At the vdW-DF2 level, B2 TmCd shows a longitudinal elastic wave velocity of 3.07 km s⁻¹, a shear sound velocity of 1.58 km s⁻¹ and a Debye temperature (Θ_D) of 171 K.

According to HSEsol, CdCl2-type NiI2 (space group R-3m) has an optical dielectric constant of 5.51.

At the MS2 level, Cr2O3 (space group R-3c) shows a length of lattice vector a of 4.943 Å and a cell parameter along the c axis of 13.656 Å. When it is measured, a = 4.961, c = 13.599 Å.

According to BEEF-vdW, with its ensemble's spread, chiolite (Na5Al3F14) has an E_f of -3.36 eV atom⁻¹. Experimentally, it has a formation enthalpy of -7581.4 kJ/mol (chiolite, single crystal, 298.15 K, solid-electrolyte emf).